compound & space group & method & result \\
\hline
double perovskite Sr$_{2}$YReO$_{6}$ & - & DFT (r2SCAN) & occupation n_4d per Y atom 1.3; barycentre of the filled part of the Y 4d band referenced to the valence band edge E$_{v}$ -4.75 eV; occupation n_5d per Re atom 4.3; barycentre of the filled part of the Re 5d band referenced to the valence band edge E$_{v}$ -4.88 eV; occupation n_2p per O atom 5.0; barycentre of the filled part of the O 2p band referenced to the valence band edge E$_{v}$ -4.31 eV \\
Rb$_{2}$Ce$_{2}$ZrSe$_{6}$ & C2/m & r²SCAN+rVV10 & occupation n_4p per Se atom 4.7; barycentre of the filled part of the Se 4p band referenced to the valence band edge E$_{v}$ -2.86 eV \\
Sc5MgIr6 & Immm & DFT (r2SCAN) & occupation n_3d per Sc atom 1.9; DOS-weighted average of E − E$_{F}$ over occupied Sc 3d states -2.72 eV; occupation n_5d per Ir atom 8.1; DOS-weighted average of E − E$_{F}$ over occupied Ir 5d states -2.72 eV \\
PdPtAg$_{14}$ & Amm2 & DFT (r2SCAN) & occupation n_4d per Pd atom 9.5; DOS-weighted average of E − E$_{F}$ over occupied Pd 4d states -2.14 eV; occupation n_5d per Pt atom 9.3; DOS-weighted average of E − E$_{F}$ over occupied Pt 5d states -2.29 eV; occupation n_4d per Ag atom 9.9; DOS-weighted average of E − E$_{F}$ over occupied Ag 4d states -4.69 eV \\
RbPbYCl$_{6}$ & P-31c & r²SCAN+rVV10 & occupation n_3p per Cl atom 5.5; barycentre of the filled part of the Cl 3p band referenced to the valence band edge E$_{v}$ -1.54 eV \\
YCo$_{2}$Ge$_{2}$ & I4/mmm & DFT (r2SCAN) & occupation n_4d per Y atom 2.1; DOS-weighted average of E − E$_{F}$ over occupied Y 4d states -2.80 eV; occupation n_3d per Co atom 8.0; DOS-weighted average of E − E$_{F}$ over occupied Co 3d states -1.92 eV; occupation n_4s per Ge atom 1.4; DOS-weighted average of E − E$_{F}$ over occupied Ge 4s states -9.43 eV \\
Ti$_{5}$VC$_{6}$ & C2/m & DFT (r2SCAN) & occupation n_3d per Ti atom 2.7; occupation n_3d per V atom 3.7; DOS-weighted average of E − E$_{F}$ over occupied V 3d states -3.47 eV; occupation n_2p per C atom 3.3; DOS-weighted average of E − E$_{F}$ over occupied C 2p states -3.51 eV \\
CaCrOTe$_{2}$ & C2/m & DFT (r2SCAN) & occupation n_3d per Cr atom 4.7; DOS-weighted average of E − E$_{F}$ over occupied Cr 3d states -2.03 eV; occupation n_2p per O atom 5.3; DOS-weighted average of E − E$_{F}$ over occupied O 2p states -2.87 eV; occupation n_5s per Te atom 1.8; DOS-weighted average of E − E$_{F}$ over occupied Te 5s states -10.89 eV \\
VPd$_{6}$Te & P4/mmm & DFT (r2SCAN) & occupation n_5p per Te atom 3.9; DOS-weighted average of E − E$_{F}$ over occupied Te 5p states -5.05 eV \\
TiFe4Si2 & P42/mnm & DFT (r2SCAN) & occupation n_3d per Ti atom 2.9; DOS-weighted average of E − E$_{F}$ over occupied Ti 3d states -1.79 eV; occupation n_3d per Fe atom 6.8; DOS-weighted average of E − E$_{F}$ over occupied Fe 3d states -2.58 eV; occupation n_3p per Si atom 3.3; DOS-weighted average of E − E$_{F}$ over occupied Si 3p states -3.96 eV \\
RbCrUO6(NO3) & P21/c & DFT (r2SCAN) & occupation n_5f per U atom 2.6; barycentre of the filled part of the U 5f band referenced to the valence band edge E$_{v}$ -1.53 eV; occupation n_2p per N atom 1.8; barycentre of the filled part of the N 2p band referenced to the valence band edge E$_{v}$ -7.48 eV; occupation n_2p per O atom 4.5; barycentre of the filled part of the O 2p band referenced to the valence band edge E$_{v}$ -2.18 eV \\
PrNiSb$_{2}$ & P4/nmm & DFT (r2SCAN) & occupation n_5p per Sb atom 3.5; DOS-weighted average of E − E$_{F}$ over occupied Sb 5p states -3.11 eV \\